Compound, Space group, Case, Functional, Remark, Result
"hydroxylated anatase TiO2(001), with 4.7 terminal OH per nm²", -, "Cl atom (in Cl3Ti; bonded to Ti; one of 2 alike) of the adsorbed product of the step O-H* + TiCl4 → O-TiCl3* + HCl, coverage 0.78 per nm²", r2SCAN on r2SCAN+rVV10 geometries, the real surface's full reconstruction is left out; the product may have lower forms, "Q_Bader of Cl (ground state) -0.57 e; Bader charge on core-ionised Cl, counting the hole's positive charge 0.09 e; Bader electron gain ΔN of the adsorbate in response to core ionization (overestimates the transferred charge) 0.24; CLS_max − CLS_min for Cl 2p3/2 over like atoms (initial state) 0.19 eV"
"*CHCHC → *CCHC + *H on CN*-precovered Rh(111), 2.0 CN* nm⁻²", -, 1.01 nm² surface supercell, optB88-vdW//rev-vdW-DF2, not checked against measurements, ΔrE for separately adsorbed species 0.44 eV
a-InGaZnO (In:Ga:Zn = 1:2:1), -, "O atom (bonded to 1 In and 2 Ga; 3.74 Å from the defect) at an O vacancy (charge +2; the missing O was bonded to 2 Ga and 1 Zn; nearest metals Zn at 2.1 Å, Ga at 2.7 Å, Ga at 2.9 Å, Ga at 3.3 Å and Ga at 3.3 Å)", HSE06 on r2SCAN geometries, such values missed their lab check; a learned potential made the glass; includes a lasting rearrangement of the glass, C_Q(¹⁷O) 5.86 MHz
cyclo[CH(SiI)CHCHCHCH] adsorbate on the Si-terminated (112) facet of tetragonal MoSi2, -, -, RPBE//rev-vdW-DF2, the same calculation in rev-vdW-DF2 missed its lab check, "formation energy relative to HI(g), SiH4(g), CH4(g) and H2(g) 5.42 eV"
gaseous NbF5, -, name: niobium pentafluoride, ωB97M-V//ωB97X-D3(BJ), -, proportion of F 2p character in the vertically ionised molecular orbital 99 %; root-mean-square orbital radius r_rms of the electron removed by vertical ionization 1.6 Å
aqueous silicon nitride etch step in which water breaks the Si-N bond of the model cluster Si(NH2)2(OH)-NHSiH3 with the help of ethylene diamine, -, "with 3 extra explicit water molecules and 1 M etchant, via an associative route", ωB97M-V/SMD//B3LYP-D4, this method missed its lab check; ωB97M-V's Si-N barriers are far below those from measured etch rates, "gas-phase electronic term ΔE‡_gas of the Gibbs energy of activation at 25 °C 26.3 kJ/mol; ΔΔG‡_solv (continuum model, 25 °C) -32.6 kJ/mol; vibrational zero-point term in the activation Gibbs energy at T = 25 °C 11.3 kJ/mol; thermal enthalpy term ΔH‡_therm of the Gibbs energy of activation at 25 °C -6.7 kJ/mol; entropic contribution (−TΔS‡) to the Gibbs free energy of activation at 25 °C 67.5 kJ/mol"
electron-impact ion-pair formation from gas-phase SnH3Cl giving SnH3⁺ and Cl⁻, -, -, CCSD(T)//ωB97X-D3(BJ), not checked against measurements, thermochemical threshold at 0 K 8.03 eV
titanium disilicide, Fddd, "interstitial Br diffusion, at the energy minimum Br displaces one Si and sits on its site, along [001], the direction of fastest diffusion (a ≤ b ≤ c), p(Br2) = 1 bar, dilute-limit approximation, compound formation neglected", r2SCAN + harmonic transition-state theory, "not checked against measurements; the small cell strains the saddle, raising its energy", log₁₀ of the permeability Φ (atoms m⁻¹ s⁻¹) at 100 °C -68.5; log₁₀ of the permeability Φ (atoms m⁻¹ s⁻¹) at 400 °C -30.3; log₁₀ of the permeability Φ (atoms m⁻¹ s⁻¹) at 800 °C -12.5
the reaction AlClF2* → AlF2* + Cl* on Al-terminated γ-TiAl(110), -, -, optB88-vdW//rev-vdW-DF2, the same calculation in rev-vdW-DF2 missed its lab check, Ea from the adsorbed reactant 0.50 eV; apparent activation energy relative to the gas-phase reactant -1.74 eV
"monoclinic HfO2, space group P21/c, doped with lutetium (6.25% of cation sites) and containing 1.56% compensating oxygen vacancies", -, "fully relaxed, single Hf30Lu2O63 SQS", r²SCAN, not checked against measurements, mean optical dielectric constant 4.49
Li2IrGa intermetallic, F-43m, r²SCAN geometry, LAK, -, "ρ₀ × λ, isotropic constant electron mean free path 10.2 ×10⁻¹⁶ Ω m²"
single Mo adatom on Cu(100) with Ge in a quarter of its top layer, -, -, r2SCAN+rVV10, "the adatom is metastable, as it's lower once it enters or rearranges the surface; the added element's arrangement is assumed", energy change on exchange with a surface atom -1.159 eV
free-standing (101) slab of tetragonal (P42/nmc) HfO2 with 5 cation layers, -, "indexed with a = 3.6 Å, b = 3.6 Å, c = 5.2 Å, 1 × (3 O → 2 N) per face per 45 Å² cell", one-shot HSE06 on r2SCAN+rVV10 orbitals and geometries, not checked against measurements; it may have no barrier to the lower form; only metastable, "E_surf (mean of both faces, relative to the crystal and free NH3 and H2O at 0 K) 2.8 J m⁻²; energy with respect to the bulk monoclinic (P21/c) phase and isolated NH3 and H2O molecules at 0 K 949.9 meV per cation; oxygen-to-nitrogen exchange reaction energy of the bare film with NH3, evolving H2O, per 3 O replaced by 2 N (negative when favoured) 4.588 eV; ionization energy shift with respect to the bare film (referenced to the bulk band edge, average of both faces) -0.49 eV"
"iPrOH adsorbed on Si0.5Ge0.5(100)-(2×1), with one Cl on each dimer atom", -, "undissociated, 0.82 molecules/nm²", HSE06-D3//r2SCAN+rVV10, not checked against measurements; one random arrangement of the alloy, adsorption energy E_ads (negative = exothermic) -0.27 eV
indium(III) nitride, P63mc, "C solute atom at an In lattice site near the I1 SF on (0001), net charge +1 e", PBEsol on r2SCAN geometries, not checked against measurements, "dopant segregation energy at the site closest to the fault plane, taken from the side of the polar fault with the lower dopant energy, negative values meaning segregation is favored 0.168 eV; minimum segregation energy over sites near the planar fault, for the side of the polar fault on which the defect has the lower energy, negative if bound to the fault -0.001 eV"
wurtzite GaN containing 33.3 at.% indium relative to total cations, -, "(0001) epitaxial film, -2% biaxial strain, alloy modeled by one Ga32In16N48 SQS", PBEsol, not checked against measurements, electromechanical coupling factor kt² 1.2 %